First-principles data

Q: What does HSE06 give for LuHfNO2 (Imma)?
A: The optical absorption threshold at 10 per micron is 3.912 eV, the reflectance (589 nm) is 18.03 %, the index of refraction at 589 nm is 2.475, the imaginary part of the refractive index at 589 nm is 0.036, the index of refraction at 193 nm is 2.631 and the imaginary part of the refractive index at 193 nm is 1.530.

Task: estimate the PBEsol result for the cadmium aluminum oxide CdAl$_2$O$_4$ (R3m, rhombohedral).
Answer: volume per atom 11 Å³/atom

Q: What does PBEsol give for Cu$_2$C$_2$N$_2$SeS (P3m1, trigonal)?
A: The direction-averaged hole mass m$_h$ (harmonic mean) is 0.620 m_0 and the median of the optical transition energies is 4.952 eV.

Q: What does LDA give for Fe$_2$RuNi$_2$Cu intermetallic (C2, monoclinic) (magnetic ordering: UUD)?
A: The max. atomic spin moment m$_s$ is 1.862 μB and the relative energy ΔE (FM start = 0) is 41.73 meV per Fe atom.

Task: estimate the PBEsol+DMFT result for BaPbTiNbO$_6$ (I4/mmm, tetragonal) (4.5 GPa).
Answer: maximum PM-phase persistent d-shell moment 0.153 μB, maximum instantaneous local moment of a d shell 1.454 μB and quasiparticle mass renormalisation 1.211

Q: What does PBEsol give for Bi2O2Se (Immm) (on the lattice of Bi2O2S)?
A: The mean distance to the closest neighbouring atom is 2.474 Å and the average distance from the Se site to its 20 nearest neighbors is 3.457 Å.

Q: What does MACE-MPA-0 (machine-learned potential) give for V$_3$NbMn$_4$ intermetallic (Pmmm, orthorhombic)?
A: The E$_f$ is -0.2 eV atom⁻¹.

Task: estimate the rev-vdW-DF2 result for Ti$_3$S$_3$Se$_2$Te (P3m1, trigonal).
Answer: electronic DOS in a window of about ±0.2 eV centered on the Fermi energy 0.353 states/eV per atom